{"compound": "amorphous HfO2 with a surface F density of 6.7 nm⁻²", "system": "reaction [C4H9S]* + MoO2Cl2 → Cl* + [C4H9S]MoO2Cl at a full inhibitor layer of butanethiol (bound by BuSH + F* → C4H9S* + HF; 4.2 per nm²), less one molecule per cell,, at a gas pressure of 10 Pa, in a 1.19 nm² simulation cell", "method": "transition-state theory on rev-vdW-DF2//r2SCAN+rVV10", "remark": "not checked against measurements; from a constrained structure, not a true saddle; one patch of a glass that a learned potential made; the slab has a lower form; the true top may be higher; with estimated vibrations", "Arrhenius activation energy of the reaction from the adsorbed state (400 °C) [eV]": 0.66, "log10 of the rate constant of the reaction from the adsorbed state in s⁻¹ (400 °C)": 8.3, "log10 of the reaction probability per collision (400 °C)": -4.2}
{"compound": "clean (100) surface of TiN", "system": "reaction [C4H9S]* + NiCp2 → C5H5* + [C4H9S]Ni(C5H5) (NiCp2 = bis(cyclopentadienyl)nickel) at a full inhibitor layer of butanethiol (bound by BuSH → C4H9S* + ½ H2; 5.6 per nm²), less one molecule per cell,, at a gas pressure of 10 Pa, in a 1.78 nm² simulation cell", "method": "transition-state theory on rev-vdW-DF2//r2SCAN+rVV10", "remark": "not checked against measurements; from a constrained structure, not a true saddle; the final products' energy is unknown; the reference layer relaxed to a lower form; with estimated vibrations", "log10 of the net rate per site in s⁻¹, ignoring competing reactions (150 °C)": -47.5, "log10 of the net rate per site in s⁻¹, ignoring competing reactions (250 °C)": -38.4, "log10 of the net rate per site in s⁻¹, ignoring competing reactions (350 °C)": -32.2}